Calculated properties

rSCAN predicts that MgZnO2 [R3m] (at 2 GPa) has a calculated band gap E_g of 2.25 eV. Experimentally, Mg0.5Zn0.5O (alloy) has a band gap of 4.5 eV (film, metastable solid solution).
PBE gives hexagonal Al3Ti2C4 [No. 194] (on the lattice of Zr2Al3C4) an average nearest-neighbor distance of 2.110 Å and a mean bond length between the Ti site and its 6 nearest neighbours of 2.360 Å.